DFT results

A Cl atom (in Cl5Si2; bonded to Si; one of 2 alike) of reacted Si2Cl6 (split into Cl5Si2 (on Al and O) and Cl (on Al)) on bare (0001) surface of α-Al2O3 (adsorbate coverage of 0.73 per nm²) was studied in PBEsol ΔSCF on r²SCAN+rVV10 geometries (remark: not checked against measurements; other products may be lower), where its Cl 2p3/2 core-level shift (CLS) from the line of Cl bound to Si in gas-phase Si2Cl6 equals -1.94 eV.

The reaction N(surface) + H2O(g) + 1/2 H2(g) → O(surface) + NH3(g) on initially bare cubic TaN(100), after replacing 2.6 N per nm² by O (cell area 0.77 nm²) was studied in r²SCAN+rVV10 (remark: not checked against measurements; a rebuilt layer, which a real surface needn't reach; r2SCAN+rVV10's magnetism here may be an artefact; the starting surface has a lower form), where its mean ΔE_rxn from zero up to this coverage equals -1.28 eV and its mean reaction energy between 1.3 nm⁻² and this coverage equals -1.24 eV.

Within r²SCAN+rVV10, polar orthorhombic (Pca21) HfO2 with Y on 6.25% of the cation sites and Ta on 6.25% of the cation sites (stress-free, one quasi-random Hf28Y2Ta2O64 cell, uniform polarization reversal through the tetragonal structure) (remark: not checked against measurements) is found to have a ferroelectric switching barrier of 69.5 meV per formula unit, a relative energy of the reversed state (initial state = 0, dopants not redistributed) of -3.5 meV per formula unit and a ½ΔP on switching, c-axis component of 53.5 μC/cm2.

Within r²SCAN+rVV10, Er-doped polar orthorhombic Hf0.5Zr0.5O2 (Pca2₁) with Er on 6.25% of cation sites and charge-compensating vacancies on 1.56% of O sites ((001) layer strained biaxially by 0%, random alloy modelled by a single Hf15Zr15Er2O63 SQS, no domain walls, long axis as 1 and polarization direction as 3, fluorite taken as the nonpolar reference) (remark: not checked against measurements) is found to have a d33,f (clamped film, out-of-plane) of -3.71 pm/V.

Within RPBE on rescaled r²SCAN geometries, a free-standing 1.18 nm thick (001) film of NbAs (I41md) (8 atomic layers, unlike faces with the top one Nb-terminated) is found to have a N(EF) of 0.426 states/(eV atom).

a short-circuited Pt(001)/PbTiO3(001)/Pt(001) capacitor with a tetragonal P4mm film (17 cation layers, TiO2-terminated, -2% biaxial strain, fcc Pt strained to match the film, abrupt interfaces, single domain) was studied in r²SCAN+rVV10 (remark: not checked against measurements), where its lowest eigenvalue of the in-plane strain tensor of the electrode matched to the film (tension positive) equals -3.4 % and its algebraically larger principal strain of the electrode made commensurate with the film (compression negative) equals -3.4 %.

Within PBE0-D3(BJ), the gas-phase reaction AlCl(NMe2)2 → AlCl(NMe2) + NMe2 (remark: not checked against measurements) is found to have a BDE_298 of 357.8 kJ/mol and a reaction entropy at a temperature of 298 K and a pressure of 1 bar of 193 J/(mol K).

Within HSE06 (partly with r²SCAN force constants) + T-matrix and Boltzmann transport, a H-on-N substitution in beta-silicon nitride (N 2c site on the threefold axis, +2 charge state, free-carrier scattering neglected, defect concentration 1 × 10²⁰ cm⁻³) (remark: the same calculation in r2SCAN missed its lab check on dopants that give free carriers; the defect's scattering is probably a little low; this method makes the pure crystal's conductivity far too high; rough, as a distortion around the defect is nearly unstable) is found to have an avg. phonon-defect relaxation rate 1/τ_def (f = 2 THz) of 0.84 ns⁻¹, an avg. phonon-defect relaxation rate 1/τ_def (f = 3 THz) of 31 ns⁻¹, an avg. phonon-defect relaxation rate 1/τ_def (f = 4 THz) of 150 ns⁻¹, an avg. phonon-defect relaxation rate 1/τ_def (f = 6 THz) of 96 ns⁻¹, an avg. phonon-defect relaxation rate 1/τ_def (f = 8 THz) of 120 ns⁻¹ and an avg. phonon-defect relaxation rate 1/τ_def (f = 12 THz) of 120 ns⁻¹.

A Sb-on-B substitution in zinc-blende boron phosphide (F-43m, no. 216) (q = +2, n_def = 1 × 10²⁰ cm⁻³, no scattering by free carriers) was studied in r²SCAN + T-matrix and Boltzmann transport (remark: this method missed its lab check on dopants that give free carriers), where its mean phonon-defect scattering rate at 1.5 THz (force-constant perturbation only) equals 0.028 ns⁻¹, its mean phonon-defect scattering rate at 2 THz (force-constant perturbation only) equals 0.091 ns⁻¹, its mean phonon-defect scattering rate at 3 THz (force-constant perturbation only) equals 0.52 ns⁻¹, its mean phonon-defect scattering rate at 4 THz (force-constant perturbation only) equals 2.0 ns⁻¹, its mean phonon-defect scattering rate at 6 THz (force-constant perturbation only) equals 29 ns⁻¹ and its mean phonon-defect scattering rate at 8 THz (force-constant perturbation only) equals 120 ns⁻¹.

Within transition-state theory on ωB97M-V//r²SCAN+rVV10, bis(cyclopentadienyl)dihydridomolybdenum adsorbed on AlN(0001) fully covered by NH2 and NH3 in a 3:1 ratio, one per top Al site (supercell area 1.00 nm², p_gas = 10 Pa) (remark: not checked against measurements; the polar slab has an unscreened field) is found to have a log10 θeq of the intact molecule at 250 °C, neglecting reactions of -5.9.

interstitial O in a stack of amorphous ZrO2 between Pt(111) electrodes (0.9 Å from the electrode's outer plane at interface 2, 9.9×10¹³ per cm²) was studied in r²SCAN (remark: one site in one model), where its number of electrons transferred from the defect to the electrode (Bader) equals -0.89, its nearest-neighbour distance of the O atom (O–Pt) equals 2.06 Å and its Q_Bader(O) equals -0.96 e.

Within ωB97M-V/C-PCM//B3LYP-D4 with no outer waters and a literature proton hydration energy, the aqueous half-reaction [Ti(H2O)7]⁴⁺ + e⁻ ⇌ [Ti(H2O)6]³⁺ + H2O (remark: the same calculation in ωB97M-V/SMD missed its lab check) is found to have a standard half-cell reduction potential versus SHE of 3.35 V.

Within scalar-relativistic r²SCAN, the hydrogen–magnesium neutral-atom pair in isolation (lowest-lying state found, rV(r)/(Z_1Z_2) in atomic units) (remark: not checked against measurements) is found to have a Coulomb screening function at an internuclear distance of 0.05 Å of 0.735, a Coulomb screening function at an internuclear distance of 0.07 Å of 0.665, a Coulomb screening function at an internuclear distance of 0.1 Å of 0.577, a Coulomb screening function at an internuclear distance of 0.125 Å of 0.514, a Coulomb screening function at an internuclear distance of 0.15 Å of 0.457 and a Coulomb screening function at an internuclear distance of 0.2 Å of 0.362.

The reaction Zr-O-H* + HfCl4 → Zr-O-HfCl3* + HCl (next cycle's ligand exchange; following O-H* + ZrCl4 → O-ZrCl3* + HCl and then O-ZrCl3* + H2O → O-ZrCl2(OH)* + HCl and then O-ZrCl2(OH)* + H2O → O-ZrCl(OH)2* + HCl and then O-ZrCl(OH)2* + H2O → O-Zr(OH)3* + HCl; the grafted Zr is bonded to one O and one OH of the surface) on hydroxylated α-cristobalite SiO2(101) with 4.9 single silanols per nm² (surface supercell of 1.63 nm²) was studied in r²SCAN+rVV10 (remark: this method missed its lab check on barriers; a lower path may exist), where its activation barrier from the adsorbed state equals 1.25 eV, its ETS − E(separated reactants) equals -0.86 eV, its backward barrier from the adsorbed products equals 0.02 eV and its Ea,overall incl. desorption (largest energy increase from any state to a later one) equals 1.45 eV.

a free-standing (101) slab of polar orthorhombic (Pca21) HfO2 with 8 cation layers (polarization along the c axis, (1×2) surface cell, 1 O²⁻ added to the positive side and 1 removed from the negative side per 73 Å²) was studied in r²SCAN+rVV10 (remark: not checked against measurements), where its surface energy per unit area (mean of both faces) equals 2.17 J/m2, its energy difference E − Em (m: bulk monoclinic P21/c phase) equals 660.5 meV per cation, its relative energy of the parent bulk polymorph, referenced to bulk monoclinic P21/c equals 44.8 meV per cation, its energy change ΔE on adding charges to the faces of the bare film, per pair (negative if exothermic) equals -1.831 eV, its E_vac at the face with positive polarisation charge referenced to E_vac at the face with negative polarisation charge equals 0.63 eV and its change in ionization potential relative to the bare film (from the bulk VBM, averaged over both surfaces) equals 0.09 eV.

A Hf self-interstitial in orthorhombic hafnium disilicide (Cmcm, no. 63) was studied in r²SCAN (remark: not checked against measurements; its lowest form is Hf on Si's site plus Si interstitial; a lower path may exist), where its migration volume ΔVm along [001] equals -2.5 Å³, its Vineyard attempt frequency along c equals 49 THz and its magnitude of the imaginary frequency at the saddle point along c equals 1.5 THz.

the reaction W((CH3)3CN)2(N(CH3)2)2* → W((CH3)3CN)2(N(CH3)2)* + N(CH3)2* on W(110) was studied in harmonic transition-state theory on RPBE//rev-vdW-DF2, where its log10 of the forward rate constant in s⁻¹ at 200 °C equals 13.0, its log10 of the forward rate constant in s⁻¹ at 300 °C equals 13.1, its log10 of the forward rate constant in s⁻¹ at 400 °C equals 13.1, its log10(k_rev/s⁻¹) at 300 °C, per site at unit coverages equals -0.7 and its reactive sticking coefficient at 300 °C (log10) equals -4.9.

Within rev-vdW-DF2 with HSE06 band edges, a Sb-on-Zr substitution in orthorhombic zirconium dioxide (Pca2_1, no. 29) (chemical potentials referenced to the elemental phases) (remark: not checked against measurements) is found to have a formation energy (EF = Eg/2) of 7.25 eV and a stable charge state q at midgap EF of 1 e.

Within r²SCAN-D4//ωB97X-D3(BJ), the gas-phase dissociative ionization e⁻ + Ta(OMe)3 → Ta(OMe)2⁺ + OCH3 + 2 e⁻ (remark: not checked against measurements; a ground state's spin is unsure) is found to have a thermochemical threshold at 0 K of 11.02 eV.

Within rev-vdW-DF2, the reaction PtO* → Pt* + O* on Pt(111) (remark: this method missed its lab check; the barrier may be far too high, as the path may not begin at the reactant's lowest pose) is found to have a transition-state energy relative to the adsorbed reactant of 0.83 eV.

Within r²SCAN+rVV10, the reaction [C4H7O]* + Hf(OtBu)4 → OtBu* + [C4H7O]Hf(OtBu)3* (Hf(OtBu)4 = tetrakis(tert-butoxo)hafnium) at a full inhibitor layer of butanal (bound by butanal → C4H7O* + ½ H2; 3.8 per nm²), less one molecule per cell, on clean (0001) surface of ruthenium (supercell area of 1.57 nm²) is found to have a Bader partial charge on the reacting Ru atom in the transition-state structure of 0.14 e and a Bader partial charge on the reacting Hf atom in the transition-state structure of 2.65 e.

aqueous Si-Ge scission with F⁻ as the etching species (SiHF2-GeH3 cluster for SiGe) (explicit solvation by 3 further H2O, 1 mol dm⁻³ etchant, by an associative mechanism) was studied in ωB97M-V/SMD//B3LYP-D4 (remark: this method missed its lab check), where its electronic energy of the fourth transition state relative to the separated reactants (2 H transfers) equals -43.4 kJ/mol and its ΔE_elec of the product complex vs. separated reactants equals -180.8 kJ/mol.

Within r²SCAN+rVV10, the reaction N-H* + Hf(NMe2)4 → N-Hf(NMe2)3* + HNMe2 (first ligand exchange) on TiN(111), with a full layer of NH in the places of the next N (0.93 nm² cell) is found to have a Hf-N bond length of the newly formed bond in the product of 2.38 Å.

the gas-phase dissociative ionization e⁻ + nOctSH → CH3CH2CH2CH2CH2CH2CH2CH2⁺ (rearranged) + SH + 2 e⁻ (parent molecule: 1-octanethiol) was studied in B2GP-PLYP-D3(BJ)//ωB97X-D3(BJ) (remark: not checked against measurements), where its thermochemical threshold at 0 K equals 9.86 eV.

Within r²SCAN+rVV10, N,N'-dimethyl-2,4-pentanediimine (enamine) adsorbed on bare Cu(111) (undissociated, 1.14 molecules/nm²) is found to have a surface deformation energy of 0.14 eV, an adsorbate deformation energy of 0.35 eV, an interaction energy (E_int) of the distorted fragments, adsorbate and surface of -1.95 eV and a non-local dispersion part of the adsorption energy of -0.82 eV.

Within RPBE//rev-vdW-DF2, the reaction CHCHCH* → C2H2* + CH* on Si-terminated NiSi2(111) (remark: not checked against measurements) is found to have a reaction energy with each species adsorbed separately of 1.21 eV.

Si/Ti co-doped tetragonal HfO2 (P42/nmc) with 3.12% Si and 3.12% Ti on the cation sites (0 GPa, Hf30SiTiO64 quasirandom supercell, single configuration) was studied in r²SCAN (remark: not checked against measurements; the tetragonal cell is distorted, and is tetragonal only on average), where its average ion-clamped dielectric constant ε∞ equals 4.71.

Within rev-vdW-DF2, the reaction Mo(N(CH3)2)* → Mo* + N(CH3)2* on Mo(110) precovered with 10.7 O per nm² (1.12 nm² cell) (remark: the layer has a lower arrangement that the search missed; the barrier may be too high, as the path starts above the reactants' lowest state; the layer rearranges into a higher form than its reference, and a lower one may exist) is found to have a Mo–N distance in the transition state, breaking bond of 2.53 Å, a TS imaginary mode frequency with a frozen slab (absolute value) of 132 cm-1, a net Bader charge on the adsorbate in the activated complex of 0.19 e and a ZPE difference between transition state and initial state of -0.01 eV.

Within rev-vdW-DF2, PH3 adsorbed on bare RuAl(110) (coverage 1.00 per nm², intact) (remark: at best metastable, as a reacted form is lower in r2SCAN+rVV10) is found to have a shortest interfacial P-Ru bond, adsorbate P to substrate Ru of 2.30 Å.

Within r²SCAN, orthorhombic SrZn5 (Pnma, no. 62) (r²SCAN geometry, b < c < a setting) is found to have an areal ballistic conductance for transport normal to the (111) plane of 0.385 ×10¹⁵ S/m².

Within r²SCAN-D4//ωB97X-D3(BJ), the gas-phase ion-pair formation e⁻ + InF3(SMe2) → InF3⁻ + Me2S⁺ + e⁻ (remark: not checked against measurements) is found to have a thermochemical threshold at 0 K of 7.18 eV.

one W atom on free-standing graphene with a six-atom hole (one ring) whose 6 rim atoms each carry one F was studied in RPBE on r²SCAN+rVV10 geometries (remark: not checked against measurements; a trap on the path costs more to leave; the highest hop lies on one face, not in the crossing; assumes that the spin changes freely), where its trans-sheet penetration energy barrier measured from the as-landed position equals 1.81 eV.